Simulation summary

amorphous In-Ga oxide (In:Ga = 1:2), Ga atom (bonded to 4 O at 1.82 to 1.89 Å), defect-free, quenched sample 7
functional: r²SCAN with semicore states
remark: such values missed their lab check; a learned potential made the glass
NQCC C_Q for Ga-71: -15.8 MHz

amorphous In-Ga mixed oxide with a molar In-to-Ga ratio of 1:5, Ga atom (neighbours O at 1.80, 1.80, 1.82 and 1.90 Å; nearest metal Ga at 2.82 Å; 3.75 Å from the defect) at an O vacancy (charge +2; the missing O was bonded to 4 Ga; nearest metals Ga at 2.2 Å, Ga at 2.3 Å, Ga at 3.1 Å, Ga at 3.1 Å and Ga at 3.1 Å)
functional: r2SCAN meta-GGA
remark: such values missed their lab check; a learned potential made the glass; includes a lasting rearrangement of the glass
NQCC C_Q for Ga-71: 26.1 MHz
η (EFG): 0.69

amorphous Ga-Zn oxide (Ga:Zn = 2:1), Ga atom (with a share of the trapped electrons; neighbours O at 1.89, 1.90 and 1.99 Å; nearest metal Zn at 2.43 Å; 3.12 Å from the defect) at interstitial H (charge -1; as a hydroxyl; nearest metals Ga at 2.4 Å, Zn at 2.7 Å, Ga at 2.8 Å, Ga at 3.0 Å and Ga at 3.0 Å)
functional: HSE06 on r²SCAN geometries
remark: such values missed their lab check; a learned potential made the glass; metals trap two of the electrons
NQCC C_Q for Ga-71: -23.5 MHz
η (EFG): 0.59

amorphous Ga-Zn mixed oxide with a molar Ga-to-Zn ratio of 5:1, Ga atom (with a share of the trapped electrons; neighbours O at 1.86, 1.89 and 1.90 Å; nearest metal Ga at 2.35 Å; 1.77 Å from the defect) at an O vacancy holding one H (charge -1; as H on metal; the missing O was bonded to 3 Ga; nearest metals Ga at 1.8 Å, Ga at 1.8 Å, Ga at 1.9 Å, Zn at 3.6 Å and Ga at 3.6 Å)
functional: HSE06 on r²SCAN geometries
remark: such values missed their lab check; a learned potential made the glass; metals trap two of the electrons; the sign means little, as η is near 1
NQCC C_Q for Ga-71: -26.0 MHz
η (EFG): 0.92

amorphous mixed oxide of indium, gallium and zinc in the atomic proportions 1:3:2, Ga atom (bonded to 5 O; 3.15 Å from the defect) at interstitial H (charge -1; as a hydroxyl; nearest metals Zn at 2.7 Å, Ga at 2.7 Å, Ga at 2.9 Å, In at 2.9 Å and Ga at 3.2 Å)
functional: LAK on r²SCAN geometries
remark: such values missed their lab check; a learned potential made the glass; metals trap two of the electrons, and in HSE06 such forms are almost never as stable as charge +1
NQCC C_Q for Ga-71: 12.8 MHz

amorphous In-Ga-Zn oxide (In:Ga:Zn = 5:1:3), Ga atom (bonded to 4 O; 2.74 Å from the defect) at interstitial H (charge -1; as a hydroxyl; nearest metals Zn at 2.6 Å, Zn at 2.6 Å, In at 2.6 Å, In at 2.6 Å and Ga at 2.7 Å)
functional: HSE06 on r²SCAN geometries
remark: such values missed their lab check; a learned potential made the glass; metals trap two of the electrons, and in HSE06 such forms are almost never as stable as charge +1; includes a lasting rearrangement of the glass
NQCC C_Q for Ga-71: -8.2 MHz

amorphous Ga-Zn mixed oxide with a molar Ga-to-Zn ratio of 1:5, Ga atom (bonded to 4 O at 1.82 to 1.92 Å), undefected host, quenched structure no. 7
functional: LAK on r²SCAN geometries
remark: such values missed their lab check; a learned potential made the glass
NQCC C_Q for Ga-71: 28.6 MHz

amorphous In-Ga mixed oxide with a molar In-to-Ga ratio of 2:1, Ga atom (bonded to 4 O; 3.55 Å from the defect) at an O vacancy holding one H (charge -1; as H on metal; the missing O was bonded to 2 In and 1 Ga; nearest metals Ga at 1.5 Å, In at 2.0 Å, In at 2.6 Å, In at 3.2 Å and Ga at 3.2 Å)
functional: LAK on r²SCAN geometries
remark: such values missed their lab check; a learned potential made the glass; it may ionize in a larger cell; metals trap two of the electrons, and in HSE06 such forms are almost never as stable as charge +1
NQCC C_Q for Ga-71: 16.8 MHz

amorphous Ga-Zn mixed oxide with a molar Ga-to-Zn ratio of 1:2, Ga atom (bonded to 4 O at 1.84 to 1.95 Å), undefected host, quenched structure no. 5
functional: LAK on r²SCAN geometries
remark: such values missed their lab check; a learned potential made the glass
NQCC C_Q for Ga-71: 22.0 MHz

amorphous In-Ga-Zn oxide (In:Ga:Zn = 2:3:1), Ga atom (with a share of the trapped electrons; neighbours O at 1.84, 1.90 and 1.91 Å; nearest metal Ga at 2.43 Å; 4.59 Å from the defect) at an O vacancy holding one H (charge -1; as H on metal; the missing O was bonded to 2 In and 1 Ga; nearest metals In at 1.6 Å, Ga at 2.4 Å, In at 2.4 Å, Ga at 2.8 Å and Zn at 3.1 Å)
functional: r2SCAN meta-GGA
remark: such values missed their lab check; a learned potential made the glass; metals trap two of the electrons, and in HSE06 such forms are almost never as stable as charge +1
NQCC C_Q for Ga-71: -29.0 MHz
η (EFG): 0.24

amorphous Ga-Zn mixed oxide with a molar Ga-to-Zn ratio of 1:1, Ga atom (neighbours O at 1.83, 1.84, 1.88 and 1.95 Å; nearest metal Zn at 3.08 Å; 2.71 Å from the defect) at an O vacancy (charge +2; the missing O was bonded to 2 Ga and 1 Zn; nearest metals Ga at 1.9 Å, Zn at 2.0 Å, Ga at 2.7 Å, Ga at 3.3 Å and Zn at 3.4 Å)
functional: LAK on r²SCAN geometries
remark: such values missed their lab check; a learned potential made the glass
NQCC C_Q for Ga-71: 20.0 MHz
η (EFG): 0.64

amorphous mixed oxide of indium, gallium and zinc in the atomic proportions 1:1:4, Ga atom (bonded to 4 O; 2.22 Å from the defect) at interstitial H (charge -1; as H on metal; nearest metals Zn at 1.6 Å, Ga at 2.2 Å, Ga at 2.6 Å, Ga at 3.0 Å and Zn at 3.1 Å)
functional: HSE06 on r²SCAN geometries
remark: such values missed their lab check; a learned potential made the glass; usually not the lowest form at this charge; includes a lasting rearrangement of the glass
NQCC C_Q for Ga-71: 31.7 MHz